Calculated properties

| compound | system | theory | remark | Fermi level above the amorphous HfO2 VBM at which charge states +4 and 0 have equal formation energy [eV] |
|---|---|---|---|---|
| near-interfacial V_O defect with one S atom added, a-HfO2 on a-SiO2 | 1.2 Å into the a-HfO2 from interface 1 | TASK | one site in one model; the defect moves or rebonds away from this site; includes a wider rearrangement of the stack; the same calculation in HSE06 missed its lab check | 1.30 |